compound & symmetry & case & method & remark & result \\
\hline
K$_2$UO$_4$ & I4/mmm & vanadium replacing U, site fraction 1/5 & DFT-PBEsol & - & net spin moment of the cell 1 μB; largest spin moment on one atom 0.104 μB \\
GdLuNi$_4$Al$_{10}$ & C2/m & - & SevenNet-l3i5 (machine-learned potential) & - & formation energy -0.60 eV per atom \\
NbS$_2$ & R$\bar{3}$m & - & rVV10 & - & density of states within about 0.4 eV of the Fermi level 0.550 states/eV per atom \\
TiS$_2$ & I4$_1$/amd & Al replacing Ti, site fraction 1/8 & DFT-PBEsol & - & substitution energy 2.09 eV \\
CsVCl6 & F-43m & Ge substituting for V, 1 in 4 & PBEsol+U & - & net spin moment of the cell 0.904 μB; largest spin moment on one atom 0.101 μB \\
RhPt$_2$Sn$_4$ & R$\bar{3}$m & - & PET-OMAD-S (machine-learned potential) & - & shear modulus (Hill average) 36.75 GPa; Young's modulus (Hill average) 100.0 GPa; elastic constant C11 158.7 GPa; elastic constant C12 112.9 GPa; elastic constant C13 85.32 GPa; elastic constant C33 192.1 GPa \\
SrZrPdTe3 & P21/m & - & PET-OMAD-S+D3(BJ) (machine-learned potential) & - & lowest optical phonon at the zone centre (negative if imaginary) 46.59 cm⁻¹ \\
shcherbinaite (V$_2$O$_5$) & - & (100) face, film thickness 3.5 Å & DFT-PBEsol & - & surface energy 0.41 J/m² \\
ZrRu & Cmcm & - & r²SCAN+rVV10 & - & density of states within about 0.4 eV of the Fermi level 0.547 states/eV per atom \\
AgAu3In4O8 & R-3m & - & SevenNet-l3i5+D3(BJ) (machine-learned potential) & - & shear modulus (Hill average) 31.49 GPa; Young's modulus (Hill average) 87.20 GPa; elastic constant C11 158.6 GPa; elastic constant C12 81.95 GPa; elastic constant C13 106.9 GPa; elastic constant C33 288.0 GPa \\
Ca$_2$PtO$_4$ & Pbam & neutral O vacancy (next to 4 Ca and 1 Pt), simulation box of 28 atoms & DFT-HSE06 & - & mean outward shift of the defect site's first shell of neighbours -0.002 Å; largest shift of a host atom 0.243 Å \\
SnPt2S4Se2 & P3m1 & neutral S vacancy (site 4 of 4), 36-atom cell & rVV10 & - & calculated gap between filled and empty levels 0.098 eV \\
SrScAgSeTe$_2$(010) & Cmcm & film thickness 14.1 Å & DFT-PBEsol & - & electron affinity 2.38 eV \\
Ba$_2$Zn$_7$Al & P$\bar{4}$m2 & - & DFT-HSE06 & - & formation energy -0.17 eV per atom \\
ordered HgS$_{0.5}$Se$_{0.5}$(110) & I$\bar{4}$2d & film thickness 12.7 Å & PBEsol+D3(BJ) & - & ionization energy 5.41 eV \\
Ta$_4$WRu & - & slab cut parallel to the (110) plane, approximately 9 Å thick & DFT-r2SCAN & - & density of states within about 0.2 eV of the Fermi level 0.728 states/eV per atom \\
Y7RuI12 & R-3 & - & DFT-r2SCAN & - & lattice constant a 15.60 Å; lattice constant c 10.91 Å \\
HfCo$_6$As$_4$ & P$\bar{6}$m2 & neutral interstitial O atom, simulation box of 33 atoms & AM05 & - & density of states within about 0.4 eV of the Fermi level 0.724 states/eV per atom \\
SrMg$_9$Y$_2$ & R$\bar{3}$m & neutral antisite Mg on the Y sublattice, simulation box of 48 atoms & r²SCAN+SOC & - & density of states within about 0.4 eV of the Fermi level 0.699 states/eV per atom \\
Ag$_2$MnGeTe$_4$ & I$\bar{4}$2m & neutral Mn self-interstitial, simulation box of 32 atoms & SOGGA & - & density of states within about 0.4 eV of the Fermi level 0.334 states/eV per atom; spin polarisation near the Fermi level 19.74 %; net spin moment of the cell 21.39 μB; largest spin moment on one atom 4.015 μB \\
Mn$_5$NiS$_8$ & I$\bar{4}$m2 & Ti replacing Mn (6-fold site), site fraction 1/10 & DFT-PBEsol & - & lattice constant a 6.744 Å; lattice constant c 9.528 Å; mean distance from the doped site to its 6 nearest neighbours 2.411 Å; change in volume per atom 1.644 % \\
Pb4Sn2S3Se3 & Pmm2 & neutral Se vacancy (site 2 of 3), 24-atom cell, from the pure elements & DFT-HSE06 & doubtful: it includes the strain energy of another functional's geometry & formation energy 2.15 eV \\
HfMoO$_4$(110) & I4$_1$/amd & film thickness 3.5 Å & DFT-PBEsol & - & surface energy 1.10 J/m² \\
Tl$_2$HfBr$_2$I$_4$ & C2/m & - & DFT-HSE06 & - & calculated smallest direct gap 3.088 eV \\